Computed values

When a neutral vacant Ca site (16-fold site) in Cu2Pt7Ca3 (C2/m) (36-atom simulation cell, with respect to the elemental phases) is calculated with DFT-HSE06 (remark: doubtful: it includes the strain energy of another functional's geometry), the formation energy is 3.3 eV.
We ran DFT-PBEsol on BaPdSiGe2 (I4mm) and found that its formation energy is -0.6 eV/atom.
When N replacing O (site 2 of 2) in a sheet of MoO2Cl2 (25% N doping) is calculated with DFT (LDA), the net spin moment of the cell is 1 μB and the largest spin moment on one atom is 0.322 μB.
When RhRuMoW (Pmmm) is calculated with DFT-r2SCAN, the lattice constant a is 3.832 Å, the lattice constant b is 3.908 Å and the lattice constant c is 3.915 Å.
When a neutral vacant W site (site 2 of 8) in W8NbTa3 (P3m1) (36-atom simulation cell, with respect to the elemental phases) is calculated with GAM (remark: doubtful: it includes the strain energy of another functional's geometry), the formation energy is 6.5 eV.
When the PbAgSeF(100) surface (P4/nmm) (t_film = 6.1 Å) is calculated with DFT-HSE06, the mean distance to the nearest neighbour is 2.532 Å, the distance between the film's outermost nuclei is 4.276 Å and the shortest distance between two atoms is 2.272 Å.
When CuScCaSrO6 (F-43m) is calculated with MS2 (remark: doubtful: it includes the strain energy of another functional's geometry), the energy of mixing from Sr2ScCuO6 and Ca2ScCuO6 in the Fm-3m structure is 3.009 meV/atom.
We ran vdW-DF3-opt2 on a (101)-cut slab of Hf3Si2 (about 8 Å thick, with tantalum in place of the outermost hafnium) and found that its work function is 4.3 eV.
We ran MACE-MPA-0 (machine-learned potential) on Ga3AlNi4Ca2 (C222) and found that its shear modulus (Hill average) is 30.79 GPa, its Young's modulus (Hill average) is 81.21 GPa, its highest zone-centre vibration of the computed cell is 253.5 cm⁻¹, its energy of mixing from CaNi2Ga2 and CaNi2Al2 in the I4/mmm structure is 1.206 meV/atom, its Poisson's ratio (Hill average) is 0.319 and its longitudinal speed of sound in a polycrystal is 4.636 km/s.
When Al4ZnIr5 (P4/mmm) is calculated with PET-OMat-S (machine-learned potential) (remark: without LO-TO splitting), the highest zone-center phonon frequency is 423 cm-1.
We ran DFT-r2SCAN on a neutral vacant N site (next to 6 Ti) in Ti3HfC2N2 (P4/mmm) (supercell size: 32 atoms) and found that its density of states within about 0.4 eV of the Fermi level is 0.273 states/eV per atom.
When a neutral vacant Li site in BiTlLiCs (R3m) (32-atom simulation cell, with respect to the elemental phases) is calculated with vdW-DF (remark: doubtful: it includes the strain energy of another functional's geometry), the formation energy is 1.1 eV.
We ran DFT-PBEsol on Na replacing Sr (next to 4 P and 3 Pt) in Pt3Sr4P (Pmm2) (sublattice concentration 1/16) and found that its substitution energy is 1.1 eV.
We ran PET-OMat-S (machine-learned potential) on LaPdGeP (P4/nmm) and found that its formation energy is -1.0 eV/atom.
When Cd11AlFe2 (Cm) is calculated with DFT-PBEsol, the density of states within about 0.4 eV of the Fermi level is 0.566 states/eV per atom, the spin polarisation near the Fermi level is -44.96 %, the largest spin moment on one atom is 2.221 μB and the energy of mixing from FeAl6 and FeCd6 in the Cmcm structure is 25.79 meV/atom.
We ran DFT-PBEsol on Ga2Rb2As2O (C2/m) (remark: doubtful) and found that its hole mass (harmonic mean over directions) is 0.342 m_e.
We ran HISS on the HgCaO2(11-20) surface (P63/mmc) (t_film = 5.3 Å) (remark: doubtful: it includes the strain energy of another functional's geometry) and found that its surface energy is 0.7 J/m2.
When N replacing O (4-fold site) in MoScCa2O6 (C2/m) (8.33% N doping) is calculated with PBEsol+DMFT, the largest lasting moment of a d shell in the paramagnet is 0.773 μB and the largest instantaneous moment of a d shell is 1.632 μB.
We ran vdW-DF3-opt1 on Sr replacing Cs in Zn4CsP3 (P4/mmm) (sublattice concentration 1/4) (remark: doubtful: it includes the strain energy of another functional's geometry) and found that its substitution energy is -0.3 eV.
When a neutral vacant O site (site 1 of 2) in ZrPbSc2O6 (R3) (30-atom simulation cell, with respect to the elemental phases) is calculated with DFT-HSE06, the formation energy is 6.0 eV.
When Fe replacing Mn in GaCr3Mn2S8 (R-3m) (sublattice concentration 1/4) is calculated with DFT-HSE06 (remark: doubtful: it includes the strain energy of another functional's geometry), the substitution energy is 1.0 eV.
We ran optB88-vdW on PtTi3Si4 (Pm) and found that its density of states within about 0.4 eV of the Fermi level is 0.609 states/eV per atom.
When Rh2CrTe4 (C2/m) is calculated with DFT-HSE06 (remark: doubtful: it includes the strain energy of another functional's geometry), the formation energy is -0.5 eV/atom.
We ran BEEF-vdW on the SnLaSe(100) surface (P4/nmm) (t_film = 4.2 Å) (remark: doubtful: it includes the strain energy of another functional's geometry) and found that its surface energy is 0.6 J/m2.